Computed values

hybrid DFT (HSE06) predicts that tetragonal Ir₂FeMo (space group No. 123) has an enthalpy of formation of 0.2 eV/atom. DFT (r2SCAN) predicts that monoclinic BeSn₂Pb₃Te₆ (space group No. 12) has an enthalpy of formation of -0.3 eV/atom. RPA@r2SCAN predicts that Mo3Rh (space group Pm-3n) (remark: doubtful: it includes the strain energy of another functional's geometry) has an enthalpy of formation of 0.0 eV/atom. mBEEF gives tetragonal CdMgBa₂As₄ (space group No. 119) an enthalpy of formation of -0.8 eV/atom. hybrid DFT (HSE06) gives tetragonal ScHf₃Sb₂ (space group No. 115) (remark: doubtful: it includes the strain energy of another functional's geometry) an enthalpy of formation of -0.5 eV/atom. MACE-MPA-0 (machine-learned potential) predicts that rhombohedral Ni₂BaSi (space group No. 160) has an enthalpy of formation of -0.4 eV/atom. DFT (PBEsol) gives BaVH6 (space group R-3) an enthalpy of formation of 0.1 eV/atom. BEEF-vdW gives tetragonal RuNb₅ (space group No. 123) (remark: doubtful: it includes the strain energy of another functional's geometry) an enthalpy of formation of -0.1 eV/atom. hybrid DFT (HSE06) predicts that MgMnRu2 (space group R-3m) (remark: doubtful) has an enthalpy of formation of 0.1 eV/atom. DFT (PBEsol) gives Sn4Co2PdNi (space group Amm2) an enthalpy of formation of 0.0 eV/atom. AM05 predicts that monoclinic CsH₃Cu₂S₂O₁₀ (space group No. 12) has an enthalpy of formation of -1.2 eV/atom. DFT (PBEsol) predicts that In2Al4As5Sb (space group P3m1) has an enthalpy of formation of -0.3 eV/atom. DFT (LDA) gives monoclinic NaNCO (space group No. 8) (remark: doubtful: it includes the strain energy of another functional's geometry) an enthalpy of formation of -1.0 eV/atom. WC predicts that PbGe2Se3 (space group P21/m) (remark: doubtful: it includes the strain energy of another functional's geometry) has an enthalpy of formation of -0.3 eV/atom. DFT (PBEsol) gives tetragonal Mg₂GePbP₄ (space group No. 82) an enthalpy of formation of -0.2 eV/atom. Experimentally, ThCs2Cl6 (P-3m1) has a formation enthalpy of -508.7 kcal/mol (298 K, solution calorimetry). hybrid DFT (HSE06) predicts that cubic ThCs₂Cl₆ (space group No. 225) has an enthalpy of formation of -2.3 eV/atom.